Computed values

Al$_{8}$SbAs$_{7}$ (F$\bar{4}$3m, #216), Mn-on-Al substitution, ordered alloy, 16e Wyckoff site, As3Sb1 coordination, average bond length 2.49 Å, chemical potentials of the pure elements / HSE (remark: a hybrid suits this metal reservoir poorly; not checked against measurements) / defect formation energy E^f for a mid-gap Fermi level: 0.47 eV / thermodynamically stable charge state at E$_{F}$ = E$_{VBM}$ + E$_{g}$/2: -1 e / formation energy at the VBM for charge state 0: 0.69 eV / formation energy at the VBM for charge state -1: 1.30 eV
initially bare NbN(100) after substitution of 1.3 N/nm² by O, removal of one surface atom as NO(g), surface unit cell of 0.78 nm² / RPBE//r²SCAN+rVV10 (remark: not checked against measurements; a rebuilt layer, which a real surface needn't reach; an upper bound) / removal energy of the most easily removed site found, with surface species providing any ligands: 6.07 eV
gaseous W(SiH2ClNC(CH3)3)((CH3)3CN)(N(CH3)2)2Cl / ωB97X-D3(BJ) / dipole moment: 3.98 D
hafnon (hafnium silicate), Ti at an interstitial site / HSE (remark: a lower state may be missing; this method missed its lab check on levels) / ZPL of the conduction-band-to-defect transition (initial charge state +3): 3.85 eV / Franck–Condon relaxation energy on electron trapping by the +3 charge state: 1.02 eV / mean energy of the phonons coupled to electron capture by a center of charge +3: 81 meV / Huang–Rhys factor (lower bound) for electron capture in the +3 charge state: 12.7 / configuration-coordinate crossing-point barrier for electron capture by the +3 charge state: 1.95 eV / PL peak position for radiative electron capture by the +3 charge state: 2.82 eV
amorphous In-Ga oxide (In:Ga = 1:2), O atom (bonded to 1 In and 3 Ga; 2.42 Å from the defect) at an O vacancy (charge +2; the missing O was bonded to 3 In and 1 Ga; nearest metals In at 2.3 Å, In at 2.3 Å, Ga at 2.5 Å, In at 2.9 Å and Ga at 3.6 Å) / r²SCAN (remark: not checked against measurements; a learned potential made the glass; includes a lasting rearrangement of the glass; without the cell's charged background, about 0.2 eV higher per unit of positive charge; with the core hole its sign may differ) / initial-state O 1s core-level binding energy shift relative to the O average in the defect-free film: 0.33 eV / initial-state oxygen 1s core-electron binding energy minus that of the same atom without the defect: 0.21 eV
BN (boron nitride) (F$\bar{4}$3m, #216), H–Si complex (H$_{i}$–Si$_{B}$), charge +1, spin 1/2, about C3v symmetry, nucleus: H with 3 B at 1.60 Å, 1 Si at 1.63 Å and 3 N at 1.79 Å, part of the defect and with the most spin / HSE (remark: this charge is never the stable one) / ¹H Fermi contact coupling: 1231 MHz / electron–nuclear dipolar coupling A$_{dip}$ of ¹H (A∥ = A$_{iso}$ + 2A_dip): 11.3 MHz / Voronoi spin population of the atom: 0.474 electrons / s-projected spin magnetization within the atom's PAW sphere: 0.306 electrons / site-projected net spin of p character (PAW sphere): 0.007 electrons
gaseous TiCl3Br, name: bromotrichlorotitanium / binary-encounter-Bethe (BEB) theory on G0W0 levels//ωB97X-D3(BJ) (remark: not checked against measurements) / electron-impact TICS at 100 eV: 16.6 Å² / electron-impact TICS at 200 eV: 12.8 Å² / electron-impact TICS at 500 eV: 7.39 Å² / electron-impact TICS at 1000 eV: 4.44 Å²
OH(ad) → H(ad) + O(ad) on the Al-terminated D0₂₃ ZrAl$_{3}$(110) slab / harmonic transition-state theory on r²SCAN+rVV10//rev-vdW-DF2 (remark: the same calculation in rev-vdW-DF2 missed its lab check on barriers) / log10 of the forward rate constant in s⁻¹ at 200 °C: 3.2 / log10 of the forward rate constant in s⁻¹ at 300 °C: 4.9 / log10 of the forward rate constant in s⁻¹ at 400 °C: 6.1 / 300 °C reverse rate constant per site at unit coverages, log10(k/s⁻¹): 0.2
MgF2(110), ligand transfer F* + SiCl3(CH3) → Cl* + SiFCl2(CH3), which hands Cl to a top Mg atom (originally bonded to 5 F), 1.58 nm² cell / r²SCAN+rVV10 / ΔZPE of activation from the adsorbed state: 0.00 eV / zero-point vibrational energy correction to the TS energy, with separated reactants as the zero of energy: 0.02 eV / zero-point energy change upon adsorption prior to reaction: 0.02 eV
amorphous InGaZnO_x (In/Ga/Zn molar ratio 2/3/1), Ga atom (bonded to 5 O; 3.62 Å from the defect) at an O vacancy (charge +2; the missing O was bonded to 2 In, 1 Ga and 1 Zn; nearest metals In at 2.0 Å, Zn at 2.0 Å, In at 2.4 Å, Ga at 2.6 Å and Ga at 3.6 Å) / LAK on r²SCAN geometries (remark: such values missed their lab check; a learned potential made the glass) / ⁷¹Ga quadrupole coupling C_Q (eQV_zz/h): -12.8 MHz
amorphous Ga-Zn oxide (Ga:Zn = 1:2), O atom (bonded to 4 Zn; 2.71 Å from the defect) at interstitial H (charge -1; as H on metal; nearest metals Zn at 1.6 Å, Zn at 1.7 Å, Zn at 2.3 Å, Zn at 2.5 Å and Ga at 2.9 Å) / HSE06 on r²SCAN geometries (remark: such values missed their lab check; a learned potential made the glass; usually not the lowest form at this charge) / ¹⁷O QCC (C_Q): -2.73 MHz
baddeleyite-type hafnia, vacancy–Sr complex (V$_{O}$–Sr$_{Hf}$), O site, CN = 3 (Hf), d$_{avg}$ = 2.08 Å, M = 0 μB (q = +2), 1 μB (q = +1), metastable at q = +1 / r²SCAN (remark: one charge is never the lowest (negative U); other motions may carry the capture; the carrier moves to other atoms on the way, and a lower barrier may exist; such barriers missed their lab check, and real ones can be far lower) / non-radiative electron-capture barrier by Marcus theory, starting from charge state +2: 0.03 eV
amorphous In-Ga-Zn oxide (In:Ga:Zn = 3:2:1), Zn atom (bonded to 5 O at 1.91 to 2.22 Å), defect-free, quenched sample 5 / r²SCAN with semicore states (remark: such values missed their lab check; a learned potential made the glass) / ⁶⁷Zn quadrupole coupling C_Q (eQV_zz/h): -14.3 MHz
amorphous InGaZnO4 of low density (5.24 g/cm³), Zn atom (with a share of the trapped electrons; neighbours O at 1.89 and 1.95 Å; nearest metal Zn at 2.56 Å; 1.77 Å from the defect) at an O vacancy with one H 3.7 Å away (charge -1; as H on metal; the missing O was bonded to 1 In and 2 Zn; the metals nearest to the vacant site are In at 1.7 Å, Zn at 1.8 Å, Zn at 1.9 Å, Zn at 2.5 Å and Zn at 3.2 Å) / HSE06 ΔSCF on r²SCAN geometries (remark: not checked against measurements; a learned potential made the glass; metals trap two of the electrons, and in HSE06 such forms are almost never as stable as charge +1; without the cell's charged background, about 0.2 eV higher per unit of positive charge) / ΔBE(Zn 2p) relative to the Zn mean in the defect-free film: 0.11 eV
PH$_{3}$* on Al/Cu-terminated θ-CuAl$_{2}$(101) / rev-vdW-DF2 (remark: this method missed its lab check on binding energies) / G$_{ads}$ (harmonic), 10 Pa, 200 °C: 0.55 eV / G$_{ads}$ (harmonic), 10 Pa, 300 °C: 0.77 eV / G$_{ads}$ (harmonic), 10 Pa, 400 °C: 0.99 eV
monoclinic gallium(III) oxide, P at an interstitial site, charge state +5, free-carrier scattering neglected, defect concentration 1 × 10²⁰ cm⁻³, directionally averaged / r²SCAN + T-matrix and Boltzmann transport (remark: this method missed its lab check on dopants that give free carriers; the defect's scattering is probably a little low; rough, as a distortion around the defect is nearly unstable) / lattice thermal conductivity κ$_{L}$ at room temperature with the defect modeled as a massless force-constant perturbation: 8.45 W/m·K
quartz (silica) (P3$_{2}$21, #154), F–S complex (F$_{i}$–S$_{O}$), charge 0, spin 1/2, about C1 symmetry, nucleus: O with 2 Si at 1.61 Å, 3.26 Å from the atom with the most spin / DD-PBE0 on HSE06 geometries / isotropic ¹⁷O hyperfine constant A$_{iso}$: -3.44 MHz / uniaxial hyperfine constant b of the oxygen-17 nucleus (A∥ = a + 2b): -1.00 MHz / ¹⁷O quadrupole coupling constant: -5.59 MHz / Voronoi spin population of the atom: 0.008 electrons
argutite (germania), Ta-on-Ge substitution, most favourable atomic arrangement for each defect charge / HSE (remark: not checked against measurements) / formation energy change ΔE$_{form}$ at the VBM for defect charge +1 and a -1.5% hydrostatic change in cell volume: 175 meV / formation energy change ΔE$_{form}$ at the VBM for defect charge +1 and a +1.5% hydrostatic change in cell volume: -165 meV / change in defect formation energy at -2% biaxial strain in the (001) plane for charge state +1, with the Fermi level at the VBM: 258 meV / change in defect formation energy at +2% biaxial strain in the (001) plane for charge state +1, with the Fermi level at the VBM: -216 meV / formation energy change ΔE$_{form}$ at the VBM for defect charge +1 (uniaxial stress ∥ [100], -1% strain): 26 meV / formation energy change ΔE$_{form}$ at the VBM for defect charge +1 (uniaxial stress ∥ [100], +1% strain): -39 meV
zinc-blende GeSi, Pt at an interstitial site, ordered model, charge q = 0 / HSE06 (partly with r²SCAN force constants) + T-matrix and Boltzmann transport (remark: the same calculation in r2SCAN missed its lab check; may not be converged in the phonon mesh; rough, as it's largely extrapolated to long waves; from a small supercell, whose images affect the defect strongly; the real, disordered material conducts heat much less well; rough, as an atom is too loosely held to be harmonic) / phonon thermal conductivity at room temperature and a defect density of 1 × 10²¹ cm⁻³: 9.30 W/m·K
reaction [CH3][N]1[SiH]2[N]([CH3])[C]12[CH3]* → cyclo[C(CH3)(NCH3)N(CH3)SiH]* on Ni/Si-terminated NiSi(010) (axes b < a < c) / optB88-vdW//rev-vdW-DF2 (remark: the same calculation in rev-vdW-DF2 missed its lab check; a pose with a barely broken bond is lower; it probably has a faster way to split; further bonds break past the saddle; the top lies below the separated reactants or products) / forward barrier E$_{a}$,fwd, referenced to the adsorbed reactant: 0.35 eV
regular Si atom (as a self-trapping site) near the interface of HfO2/SiO2 on Si(001), in a-SiO$_{2}$ at a distance of 2.4 Å from interface 1, where the upper Si(001) surface meets SiO$_{2}$, at a position bonded to 4 O / HISS (remark: one site in one model; shallow levels aren't counted) / charge state stable for all Fermi levels in the Si band gap: 0.00 e
bare Al(111), C atom (in C5H5Co; bonded to H, 2 C and Co; one of 5 alike) of the adsorbed product of the step Co(C5H5)(CO)* → Co(C5H5)* + CO* (earlier: CoCp(CO)2 dissociates at its bond to CO), coverage 0.91 per nm² / PBEsol ΔSCF on r²SCAN+rVV10 geometries (remark: not checked against measurements; the product may have lower forms) / core-level C 1s binding-energy shift (relative to C bonded to H, 2 C and Co in gaseous CoCp(CO)2, after adding the adsorbate-free surface's work function): -2.31 eV
Ni$_{3}$Si (trinickel silicide) (Pm$\bar{3}$m, #221), migration of the Nb interstitial / PBEsol on r²SCAN geometries (remark: not checked against measurements; a lower, disordered structure isn't counted) / migration barrier in all three dimensions: 1.99 eV / transition-state solution energy of Nb, highest saddle, vs. elemental bulk Nb: 6.23 eV
Nb$_{2}$N (diniobium nitride) (P$\bar{3}$1m, #162), Zn diffusing by the vacancy mechanism, Nb-site substitutional–vacancy pair, vacancy also on the Nb site / r²SCAN (remark: not checked against measurements; activation energies built on it missed their lab check) / in-plane migration barrier, (001) plane: 3.07 eV / upper-bound activation energy for migration in three dimensions: 3.43 eV / maximum saddle-point energy of the dopant-moving jumps, with the lowest dopant–vacancy pair as zero: 0.45 eV
alpha-Al2O3 (R-3c), Y on Al's site next to Zr on Al's site, charge -1, spin 1, about C1 symmetry, nucleus: Al with 6 O at 1.74 to 2.04 Å, 3.31 Å from the atom with the most spin / HSE (remark: the isotropic part lacks core polarization) / ²⁷Al isotropic hyperfine coupling constant: 13.8 MHz / ²⁷Al dipolar hyperfine coupling b (A$_{∥}$ = a$_{iso}$ + 2b): 0.78 MHz
bare MgO(100), ligand transfer O* + SOF2 → O-SOF* + F*, which hands F to a top Mg atom (originally bonded to 5 O), 1.41 nm² cell / r²SCAN+rVV10 (remark: not checked against measurements; a halogen has also taken the site of a surface O; its electronic state is in doubt; other bonds change too) / energy change from the separated reactants to the product: -1.19 eV
HfZrO$_{4}$ (HZO) (Pc, #7), Ti–Al complex (Ti$_{Hf}$–Al$_{Hf}$), polar orthorhombic phase, Hf and Zr in alternate (001) planes, charge 0, spin 1/2, about C1 symmetry, nucleus: Ti with 7 O at 1.84 to 2.71 Å, part of the defect, 2.71 Å from the atom with the most spin / HSE (remark: transition-metal guests' couplings missed their lab check; a lower, rearranged state exists) / principal value of A(⁴⁷Ti) with the smallest magnitude: 0.82 MHz / intermediate-magnitude principal value of the ⁴⁷Ti hyperfine tensor: 1.04 MHz / principal titanium-47 hyperfine parameter of greatest magnitude: 1.05 MHz / core correction A$_{1c}$ to the isotropic ⁴⁷Ti HFCC: -0.31 MHz
reaction Hf(NH3)CpCl2* → HfCpCl2* + NH3* on Hf/N-terminated HfN(100) / harmonic transition-state theory on optB88-vdW//rev-vdW-DF2 (remark: the same calculation in rev-vdW-DF2 missed its lab check on barriers) / log10 of the forward rate constant in s⁻¹ at 200 °C: 12.0 / log10 of the forward rate constant in s⁻¹ at 300 °C: 12.3 / log10 of the forward rate constant in s⁻¹ at 400 °C: 12.4 / 300 °C reverse rate constant per site at unit coverages, log10(k/s⁻¹): 4.7
OSG network (SiCOH) of composition Si$_{32}$C$_{16}$O$_{48}$H$_{32}$ whose bridging units are 25% CH$_{2}$, reaction Si-C + HBr → Si-Br + H-C of one molecule with one Si-C bond, single typical site: bond length 1.84 Å, Si under attack with 3 O and 1 C neighbors, departing C with 2 H and 2 Si neighbors and angles to the bond of 110°, 110° and 110° / r²SCAN+rVV10 (remark: not checked against measurements; the glass is a bond-switching model) / insertion energy of the intact molecule from the gas phase to a site beside the bond in the empty glass: -0.51 eV
hydroxylated cubic bixbyite In$_{2}$O$_{3}$(111) (3.4 bridging OH/nm²), In atom (in CH4InO; bonded to O and C, and to 2 O of the surface) of the adsorbed product of the step O-InMe2* + H2O → O-InMe(OH)* + CH4 (earlier: InMe3 binds at O-H and loses Me as CH4), coverage = 0.56/nm2 / r²SCAN ΔSCF on r²SCAN+rVV10 geometries (remark: its lab check passed, but had no case like this; its calibration, in a metal, may not carry over; the product may have lower forms) / E$_{B}$(In 3d5/2) (adsorbate-free surface E$_{vac}$ = 0, calibrated to one experimental line): 449.24 eV
BCl$_{3}$/GaAs(100)(2×2) with As–S dimer termination, intact molecule, surface coverage 0.78 nm^-2 / r²SCAN+rVV10 / E$_{def}$,surf: 0.21 eV / adsorbate deformation energy: 0.95 eV / interaction energy (E$_{int}$) of the distorted fragments, adsorbate and surface: -1.80 eV / ΔE$_{c}$,nl on adsorption (nonlocal dispersion term): -0.31 eV / zero-point energy change upon adsorption (ΔZPE): 0.00 eV / highest harmonic wavenumber of the adsorbate: 795 cm-1
interstitial O in amorphous In-Ga-Zn oxide (In:Ga:Zn = 2:1:3), at a site where it rests at charge 0 as a peroxide ion, with O bonded to Zn at 1.95 Å, Zn at 2.13 Å, In at 2.24 Å, and O bonded to Zn at 2.02 Å, Ga at 2.16 Å, Zn at 2.47 Å / HSE06 (relaxed in HSE06) (remark: a learned potential made the glass; not checked against measurements, and a related check on crystals missed; one site in one model) / (0/−2) charge transition level above the VBM: 1.39 eV